We ran r2SCAN on HfTa$_3$N$_4$ (hafnium tantalum nitride) (space group C2/m, monoclinic) and found that its mean distance from the Ta site to its 6 nearest neighbours is 2.241 Å.
We ran r²SCAN+D3(BJ) on TaMo2S3Se3 (space group Cm) and found that its mean distance from the Ta site to its 6 nearest neighbours is 2.469 Å.
We ran r²SCAN+D3(BJ) on TaMo$_3$S$_7$Te (space group Pm, monoclinic) and found that its mean distance from the Ta site to its 6 nearest neighbours is 2.443 Å.
We ran r²SCAN+rVV10 on TaPtS4 (space group P2/m) and found that its mean distance from the Ta site to its 6 nearest neighbours is 2.465 Å.
We ran r2SCAN on TaLa$_4$As$_2$Te (space group P2/m, monoclinic) and found that its mean distance from the Ta site to its 6 nearest neighbours is 3.113 Å.